DFT results

Within PBEsol ΔSCF on r2SCAN+rVV10 geometries, a C atom (bonded to 3 H and C; 3.4 Å above the adsorbate-free surface's top heavy atom; one of 2 alike) of intact adsorbed AlEt3 on clean Cu(111) surface (surface coverage 1.14 nm⁻²) (remark: not checked against measurements) is found to have a core-level C 1s binding-energy shift (relative to C bonded to 3 H and C in gaseous AlEt3, after adding the adsorbate-free surface's work function) of -1.34 eV.
an isolated system of one neutral aluminum atom and one neutral bromine atom (collision: head-on, energy: CM frame, electronic state: lowest found) was studied in scalar-relativistic LDA (remark: not checked against measurements), where its minimum interatomic separation R_min in a collision at 1000 eV equals 0.4875 Å and its minimum interatomic separation R_min in a collision at 3000 eV equals 0.320 Å.